Computed values

## AcLuSe3 [Cmcm]
PBEsol results
enthalpy of formation: -1.95 eV/atom

## Rb3TlCl4 [I4/mmm, no. 139]
rev-vdW-DF2 results
softest optical mode frequency at q = 0 (negative if unstable): 20.88 cm^-1

## GdSiO [C2/m, no. 12], ε_[11-20] = -2%, uniaxial
r2SCANh results
cell volume per atom: 17.6 Å³ per atom

## ordered Ti1.5Hf0.5CN [Cmmm, no. 65], lattice fixed to that of Ti3NbC2N2
r2SCAN results
avg. NN distance r_NN: 2.142 Å
average Hf-site bond length (6 nearest neighbors): 2.201 Å

## ordered Ba0.25Sr0.5Ca0.25S [Cmmm, no. 65]
PET-OMAD-S+D3(BJ) (machine-learned potential) results
enthalpy of formation: -2.33 eV/atom

## BeCdSe2 [P-4m2, no. 115], (001)-plane biaxial strain: -0.5%
r2SCAN results
lattice strain perpendicular to the (001) planes: 0.510 %

## chalcopyrite-type ZnGeP2
DD-RSH-CAM results
calculated minimum direct energy gap: 1.950 eV
experiment: smallest direct gap = 2.34 eV (chalcopyrite, 298 K, at Gamma)

## Cu3Al2 [I4/mmm, no. 139], lattice fixed to that of Pd3Al2
HSE06 results
calculated bandgap: 0.00 eV
experiment: unstrained Cu3Al2 (δ): band gap = 0 eV (metallic, no gap)